formula	theory	calculated energy gap [eV]
chalcopyrite AlLiTe2	GW (G₀W₀@PBE)	3.23